{"compound": "SnV2O6", "space_group": "C2/c, monoclinic", "system": "lattice parameters set to SnNb2O6 values", "method": "DFT-HSE06", "computed minimum vertical band gap [eV]": 1.692, "median energy of optical excitations [eV]": 4.743}
{"compound": "Mg2Ga2S5", "space_group": "P-3m1, trigonal", "system": "(0001) biaxial strain, ε = -1%", "method": "HSE06+D3", "computed energy gap [eV]": 2.56}